* Cs4ZnCdSb2H2 (Pm): AM05 mixing enthalpy with respect to P21/m Cs₂CdSbH and P21/m Cs₂ZnSbH 3.689 meV atom⁻¹